DFT results

Compound	Symmetry	Case	Theory	Result
trigonal Y3NiGa3Si2	P31m	V_Si^× center, periodic cell with 27 atoms	DFT-r2SCAN	average outward breathing displacement of the defect's nearest neighbours -0.035 angstrom; largest displacement of a host atom 0.086 angstrom
HfB2	P-3m1	Al substituting for B, 1 in 36	r²SCAN+D3(BJ)-ATM	average DOS within approximately ±0.4 eV of the Fermi level 0.091 states/eV per atom